formula & symmetry & theory & enthalpy of formation [eV per atom] \\
\hline
hexagonal LiPdGe & P6$_3$/mmc & DFT (r2SCAN) & -0.51 \\